DFT results

Cd6S4SeTe in P3m1
functional: PET-OMat-S (machine-learned potential)
lowest optical phonon at the zone centre (negative if imaginary): 21.52 cm⁻¹
mean lattice thermal conductivity at 300 K: 3.696 W/(m K)
lattice thermal conductivity across the c axis at 300 K: 3.871 W/(m K)
lattice thermal conductivity along the c axis at 300 K: 3.345 W/(m K)
mean lattice thermal conductivity at 300 K with a single isotope of each element: 3.764 W/(m K)

HgZn2SeTe2 in P3m1
functional: Stillinger-Weber (force field)
lowest optical phonon at the zone centre (negative if imaginary): 42.09 cm⁻¹

Cr3WSb8 in P422, under biaxial strain of -1.2% in the (110) plane
functional: DFT-r2SCAN
lowest optical phonon at the zone centre (negative if imaginary): 48.69 cm⁻¹

Li2MgI4 in Cmmm
functional: DFT-PBEsol
lowest optical phonon at the zone centre (negative if imaginary): 52.05 cm⁻¹
mean electronic relative permittivity: 4.307
long-wavelength refractive index (mean over directions): 2.075